At the r2SCAN level, Ag$_2$CuSc (I-4m2, no. 119) shows a permittivity at 633 nm (ε1) of -2.9 and a permittivity at 633 nm (ε2) of 11.

According to r2SCAN, ZnMoTiHf (P4mm, no. 99) has a field gradient Vzz (Hf) of 5.36 ×10²¹ V/m², a field gradient's asymmetry (Hf) of 0.00, a quadrupole coupling size (Hf) of 437 MHz, a highest NQR line (Hf) of 93.6 MHz, a field gradient Vzz (Ti) of 1.36 ×10²¹ V/m² and a field gradient's asymmetry (Ti) of 0.00.

At the r2SCAN+U level, Cs2CuPuBr6 (C2/m) shows a volume of 36 Å³ per atom.

At the r2SCAN level, Re$_2$AcO$_8$Br (C2/m, no. 12) shows a volume of 22 Å³ per atom.

According to r2SCAN, PdHg (P213) has a states at Fermi level with spin-orbit coupling of 0.40 per eV per atom.

According to r2SCAN+rVV10, Ag$_4$Ba$_2$GeSb$_3$ (P-4m2, no. 115) has an electrons per atom (filled shells, Ba 5p) of 6.0, a band centre from the Fermi level (filled shells, Ba 5p) of -13.60 eV, an electrons per atom (filled shells, Ag 4d) of 9.8, a band centre from the Fermi level (filled shells, Ag 4d) of -4.94 eV, an electrons per atom (filled shells, Ge 4s) of 1.8 and a band centre from the Fermi level (filled shells, Ge 4s) of -7.88 eV.

At the r2SCAN+rVV10 shifted to the HSE06 gap level, GaAgTe$_3$ (C2/c, no. 15) shows a computed onset above band gap of 0.09 eV, an onset of direct absorption at 10 per μm of 0.77 eV, a direct absorption at 589 nm of 43 per μm and an efficiency of an ideal solar cell 0.5 μm thick by direct absorption of 9.1 %.

According to r2SCAN, Ca$_3$B$_2$S$_6$ (C2/c, no. 15) has an electron density of states mass of 3.3 m_e, an effective density of conduction states at 300 K of 1.5e+20 per cm³, a distance to the next conduction band of 0.00 eV, a hole mass of 1.3 m_e, a hole density of states mass of 4.0 m_e and an effective density of valence states at 300 K of 2e+20 per cm³.

According to r2SCAN, Pt$_5$BaGe$_3$ (Cmcm, no. 63) has a states at Fermi level with spin-orbit coupling of 0.39 per eV per atom.

According to r2SCAN, PdLaP (P6$_3$/mmc, no. 194) has a states at the Fermi level of 0.16 per eV per atom.

At the r2SCAN level, MnZr$_6$Se$_2$ (P-62m, no. 189) shows a mean interband ε2 from 800 to 2500 nm of 46.

According to r2SCAN shifted to the HSE06 gap, Na$_4$HF$_3$ (Pm-3m, no. 221) has a refractive index at long wavelengths of 1.40, an electronic permittivity of 1.96, a refractive index at 589 nm of 1.41, a Abbe number of 49, an onset of direct absorption at 1 per μm of 6.98 eV and a computed onset above band gap of 0.19 eV.

At the r2SCAN+rVV10 level, Nb$_2$CrTe$_6$ (C2/m, no. 12) shows a formation energy of -0.5 eV per atom.

According to r2SCAN, Au$_2$MgBa$_8$ (C2/m, no. 12) (remark: elastically unstable) has an elastic constant (C46) of -0.9 GPa.

At the r2SCAN level, Zr$_3$HfSr$_4$O$_{12}$ (P-1, no. 2) shows a r2SCAN gap without the coupling of 4.37 eV.

At the r2SCAN+rVV10 level, NbSe$_5$ (Cmcm, no. 63) shows an absorption of a small sphere in water (400 to 700 nm) of 17 μm²/μm³ and an absorption of a small sphere in water (700 to 1350 nm) of 5.5 μm²/μm³.